The reaction OH* + HCOOH → O2CH* + H2O (surface group's replacement) on hydroxylated ZnO (wurtzite) (0001), 5.6 bridging OH/nm^2 (surface supercell of 1.08 nm²) was studied in r²SCAN+rVV10 (remark: the polar slab has an unscreened field; the product isn't quite the equation's), where its bond distance of the new Zn-O bond in the product state equals 1.99 Å. h-BN-like ZnO with 4.17% Ce and 4.17% compensating vacancies on the cation sublattice, constrained to be planar (σ = 0, single SQS configuration, Zn44Ce2O48) was studied in r²SCAN+rVV10, where its average Bader charge per Zn atom equals 1.31 e, its average Bader charge per Ce atom equals 2.30 e and its average Bader charge per O atom equals -1.30 e. Within r²SCAN+rVV10//rev-vdW-DF2, cleavage of MoI4* into MoI3* + I* on a tetragonal MoSi2(112) slab terminated by Si and pre-covered by 4.0 N(CH3)2 per nm² (A = 1.24 nm²) (remark: the same calculation in rev-vdW-DF2 missed its lab check on clean surfaces' barriers; the saddle has no imaginary mode on a rigid slab; the layer rearranges into a higher form than its reference, and a lower one may exist) is found to have a saddle-point energy with respect to the gaseous reactant of -0.17 eV. Within PBEsol ΔSCF on r²SCAN+rVV10 geometries, a surface O atom (bonded to H and Zr, and to Al of the adsorbate; 0.2 Å above the adsorbate-free surface's top heavy atom) beside intact adsorbed AlMe2Cl on hydroxylated (-111) face of monoclinic-phase ZrO2 bearing 4.5 bridging OH groups per square nanometer (coverage 0.75 × 10¹⁴ cm⁻²) (remark: its lab check passed, but had no case like this; partly dissociated, with a bond stretched by over 18%; a bond of the surface opens) is found to have an O 1s core-level binding energy (CLBE, from the surface's pre-adsorption vacuum level, aligned to one measured peak) of 536.44 eV and an E_B(O 1s) − E_B(substrate O 1s) of 1.61 eV. The etch step (*O)2SiCl2 + HCl(g) → (*O)SiCl3 + *OH (HCl breaking the Si-O back bond) on (0001) face of alpha-quartz SiO2 bearing 9.7 geminal silanols per square nanometer (in-plane cell area of 1.44 nm²) was studied in rev-vdW-DF2//r²SCAN+rVV10 (remark: r2SCAN+rVV10 missed its lab check on barriers), where its intrinsic activation barrier (referenced to the adsorbed reactants) equals 1.61 eV, its E_TS (relative to separated reactants) equals 1.35 eV, its E_a,rev equals 0.50 eV and its overall barrier height (largest energy of any state relative to any preceding state) equals 1.61 eV. Within r²SCAN molecular dynamics, the recoil ejection of GeF from the surface of surface formed when 9.4 F atoms per nm² are added to clean Ge(100) with p(2×2) dimer buckling (single-trajectory result for a 5.927 eV outward normal recoil of the whole GeF group, 2 Ge-Ge and 2 Ge-F bonds to the surface, Ge 1.73 Å below the highest atom, 1.28 nm² cell at 0 K) is found to have a maximum atomic displacement in the slab as the GeF clears the surface of 0.91 Å. Within LAK on r²SCAN geometries, a Ga atom (bonded to 5 O; to 4 O without the defect; 3.51 Å from the defect) at an O vacancy (charge 0; the missing O was bonded to 2 In and 1 Zn; nearest metals In at 1.8 Å, Zn at 2.0 Å, In at 2.1 Å, In at 3.5 Å and Ga at 3.5 Å) in amorphous In-Ga-Zn oxide (In:Ga:Zn = 4:2:3) (remark: such values missed their lab check; a learned potential made the glass) is found to have a gallium-71 quadrupolar coupling C_Q of -17.7 MHz. The complex formed by interstitial hydrogen and a substitutional yttrium impurity at the hafnium site in hafnium orthosilicate [#141] (charge -1, spin 1/2, about C1 symmetry, nucleus: Si with 4 O at 1.62 to 1.65 Å, 1.87 Å from the atom with the most spin) was studied in HSE (remark: this charge is never the stable one), where its atomic spin population (Voronoi partitioning) equals 0.002 electrons, its s-orbital spin population in the atom's PAW sphere equals -0.003 electrons, its N_p↑ − N_p↓ in the atom's PAW sphere equals -0.003 electrons and its integrated d spin density inside the atomic PAW sphere equals 0.005 electrons. A free-standing 1.24 nm thick (010) film of TiSi2 [Fddd] (with a the shortest axis and c the longest, 18 atomic layers, both faces Si-terminated and cut 0.72 Å above the next Ti layer, with 4.9 H atoms/nm² adsorbed in an ordered layer on the top face) was studied in r²SCAN, where its DOS at E_F per conductor atom equals 0.426 states/(eV atom). Co interface diffusion at the Ru(0001) ∥ TiN(111) CSL interface (Ti termination) (periodic interface cell with 16:13 surface cells, 13.9° between the lattices, TiN strain 0.3% × 0.3%) was studied in GGA-PBEsol (remark: the same calculation in r2SCAN missed its lab check; an idealized interface), where its segregation energy from the energetically most favorable site in bulk ruthenium (negative if exothermic) equals -0.42 eV. Within TASK, an O vacancy near the interface of nitrided SiO2 on 4H-SiC(11-20) (distance to interface 1 = 5.3 Å, in a-SiO2, Si coordination number 2) (remark: one site in one model; the same calculation in HSE06 missed its lab check) is found to have a U_eff (q = +1) of -0.66 eV. Within HSE06 on r²SCAN geometries, an O atom (bonded to 2 Ga and 1 Zn at 1.85 to 1.86 Å) in amorphous In-Ga-Zn oxide (In:Ga:Zn = 4:1:1) (defect-free, quenched sample 7) (remark: such values missed their lab check; a learned potential made the glass) is found to have a C_Q (e²qQ/h) of ¹⁷O of 5.11 MHz. a single Cr adatom on bare β-Si3N4(0001) was studied in r²SCAN+rVV10 (remark: this method missed its lab check on metal adatoms; functionals disagree on its spin; the surface is metastable, as it has a lower form; one such structure, met by chance), where its E_ad from the free atom, after surface incorporation or rearrangement equals -4.249 eV. Within HSE06 ΔSCF on r²SCAN+rVV10 geometries, a surface F atom (bonded to Al, and to B of the adsorbate; level with the adsorbate-free surface's top heavy atom) beside intact adsorbed BCl3 on AlN(0001), with three F for every four top Al atoms (coverage 1.00 per nm²) (remark: its lab check passed, but had no case like this; the slab has an unscreened polarization field; the slab's own field lowers the top's lines by roughly 0.55 eV against the substrate's; a bond of the surface opens) is found to have a F 1s core-level binding energy (CLBE, from the surface's pre-adsorption vacuum level, aligned to one measured peak) of 694.13 eV. Within transition-state theory with Eckart tunneling on PW6B95-D3(BJ)//ωB97X-D3(BJ), the homogeneous gas reaction in which RuCl2(CO)2 oxidatively adds H2O to afford RuH(OH)Cl2(CO)2 (remark: the same calculation in ωB97M-V missed its lab check on rates; may be far slower at low pressure; the pair may be trapped as a complex) is found to have a log10 rate constant (cm3 molecule-1 s-1, 100 °C, high-P limit) of -32.4, a log10 rate constant (cm3 molecule-1 s-1, 200 °C, high-P limit) of -28.4, a log10 rate constant (cm3 molecule-1 s-1, 300 °C, high-P limit) of -25.7 and a log10 rate constant (cm3 molecule-1 s-1, 400 °C, high-P limit) of -23.8. Within binary-encounter-Bethe (BEB) theory on G0W0 levels//ωB97X-D3(BJ), gaseous SiH2(OtBu) (name: (tert-butoxo)dihydridosilicon) (remark: not checked against measurements) is found to have an electron energy at the peak of the ionisation cross section of 72 eV. A C atom (in C2H3O2; bonded to 3 H and C) of the adsorbed product of the step OH* + AcOH → OAc* + H2O on hydroxylated SnO2(110) surface of rutile carrying 4.7 terminal plus 4.7 bridging OH per nm² (coverage 0.78 × 10¹⁴ cm⁻²) was studied in r²SCAN ΔSCF on r²SCAN+rVV10 geometries (remark: not checked against measurements; the product may have lower forms), where its C 1s core-electron binding energy shift (ΔCEBE) relative to C bound to 3 H and C in an isolated AcOH molecule equals -1.32 eV, its C 1s chemical shift in the initial-state approximation, referenced to carbon bonded to 3 H and one C in the free AcOH molecule equals -0.15 eV and its C 1s BE shift due to final-state effects (ref. C bound to 3 H and C in AcOH vapour) equals -1.17 eV. A Mo atom (bonded to 4 N, and to 2 O of the surface) of intact adsorbed Mo(NMe2)4 on am-HfO2 with a surface OH concentration of 6.7 per nm² (coverage 0.84 × 10¹⁴ cm⁻²) was studied in HSE06 ΔSCF on r²SCAN+rVV10 geometries (remark: its lab check passed, but had no case like this; one small patch, and a learned potential made the glass; a lower magnetic state wasn't used; its calibration, in a metal, may not carry over; at best metastable, as a reacted form is lower; less sure for a transition metal in a compound), where its Mo 3d5/2 core-level binding energy (CLBE, from the surface's pre-adsorption vacuum level, aligned to one measured peak) equals 234.04 eV. an In monomer on Ir(111) was studied in r²SCAN+rVV10, where its nearest-neighbor Ir distance at the lowest-energy site equals 2.78 Å, its z_ad − z_top(clean) at the lowest-energy site equals 2.29 Å, its Bader charge at the preferred adsorption site equals 0.57 e, its Hirshfeld spin moment (absolute value) of the adsorbed atom at its global-minimum adsorption site equals 0.00 μ_B and its relative energy of the hcp site with respect to the fcc site equals -0.012 eV. An O atom (neighbours Ga at 1.81 Å (which has 4 O), In at 2.07 Å (5 O), In at 2.14 Å (4 O); 4.47 Å from the defect) at an O vacancy holding one H (charge 0; as H on metal; the missing O was bonded to 2 In and 1 Zn; nearest metals In at 2.0 Å, Zn at 2.1 Å, In at 2.6 Å, Ga at 3.2 Å and Ga at 3.3 Å) in melt-quenched amorphous InGaZnO4 (quench rate 270 K/ps) was studied in LAK on r²SCAN geometries (remark: not checked against measurements; a learned potential made the glass; it may ionize in a larger cell; this form is never the stable one in HSE06), where its one-third of the trace of the ¹⁷O hyperfine tensor equals -64.8 MHz, its principal ¹⁷O HFCC (smallest in magnitude) equals -57.8 MHz, its intermediate-magnitude ¹⁷O A-tensor principal component equals -58.2 MHz and its principal ¹⁷O hyperfine coupling constant of largest magnitude equals -78.3 MHz. the gas-phase abstraction Cu(hfac)(cod) + H → Cu(cyclo[CH2CH2CHCHCH2CHCHCH])(hfac) + H2 (cod: 1,5-cyclooctadiene, hfac: hexafluoroacetylacetonate) was studied in ωB97X-D3(BJ), where its first product's Hirshfeld charge on copper equals 0.44 e, its new H-H bond length (product 2) equals 0.76 Å and its second-product Mayer bond order for the new H-H bond equals 1.00. Within HSE, the complex formed by interstitial hydrogen and a substitutional vanadium impurity at the silicon site in 4H-carborundum [#186] (4H polytype, charge -1, spin 1/2, on the hexagonal site of Si, about Cs symmetry, nucleus: V with 1 H at 1.66 Å and 4 C at 1.97 to 2.07 Å, part of the defect and with the most spin) (remark: transition-metal guests' couplings missed their lab check; a mean over unlike nuclei or directions; the orbital term is left out, and may be large) is found to have a ⁵¹V isotropic HFCC of -71.3 MHz and a ⁵¹V anisotropic hyperfine coupling constant b (A_∥ = A_iso + 2b) of -91.8 MHz. Within optB88-vdW//rev-vdW-DF2, Al(CH3)2Cl* on Al3Ti(110) (Al-terminated) with 10.0 Cl per nm² pre-adsorbed (A = 1.4 nm²) (remark: the same calculation in rev-vdW-DF2 missed its lab check on clean surfaces; the surface itself rearranges; the layer rearranges into a lower form than its reference; an adsorbed state may be short-lived; an adsorbate has partly split; may include a further rebuilding of the surface) is found to have an E_ads − E_ads(clean surface), positive if weaker of 3.51 eV. An O atom (bonded to 1 In, 1 Ga and 2 Zn; 2.54 Å from the defect) at interstitial H (charge +1; as a hydroxyl; nearest metals Ga at 2.4 Å, In at 2.6 Å, In at 2.7 Å, Zn at 2.8 Å and In at 3.0 Å) in amorphous indium gallium zinc oxide with an atomic ratio of In:Ga:Zn = 3:1:1 was studied in r²SCAN (remark: such values missed their lab check; a learned potential made the glass), where its C_Q (e²qQ/h) of ¹⁷O equals -1.82 MHz and its η_Q equals 0.80.